* clean Si(001)-2×1 whose outermost atomic layer is Sb, neutral Pb atom on Si's site, 2.36 nm² cell: ωB97M-V//r²SCAN+rVV10 (remark: r2SCAN+rVV10 missed its lab check; includes a rearrangement of the surface) segregation energy from the ninth to the third atomic layer (under a dimer row), negative if favourable 0.22 eV